DFT results

bixbyite In2O3 (Ia-3, No. 206), molybdenum substituting for indium neighboring aluminum substituting for indium, charge +2, spin 1/2, on the In site with 6 O at a mean 2.18 Å and the In site with 6 O at a mean 2.19 Å, about C1 symmetry, nucleus: In with 6 O at 2.12 to 2.38 Å, 3.35 Å from the atom with the most spin; r2SCAN on HSE06 geometries (remark: rough, as it's sensitive to the k-mesh; the isotropic part lacks core polarization); indium-115 isotropic HFC constant 43.8 MHz; axial component of the ¹¹⁵In hyperfine tensor, (A∥ − a_iso)/2 0.46 MHz